Simulation summary

PBE+U run on Mn₄Sn₂O₉F₂ (C2/m, #12) finished: max. atomic spin moment m_s = 3.330 μB
GFN1-xTB (tight binding) run on ordered Sn₀.₁₂₅Ge₀.₈₇₅ (Amm2, #38), -2% axial strain in the [100] direction finished: density of states within about 0.2 eV of the Fermi energy = 0.044 states/eV per atom, strain energy = 2.703 meV/atom, stress along the uniaxial loading direction (positive for tension) = -1.668 GPa
rSCAN run on Al₂O₃ (R3m, #160), ε = +2.4% along [0001], all other strain components zero finished: theoretical minimum direct band gap = 4.654 eV; vs experiment: unstrained Al2O3 (sapphire, R-3c): band gap = 9.0 eV
optB88-vdW run on GeNbCSn (Pmm2, #25) finished: V/N = 21 A^3/atom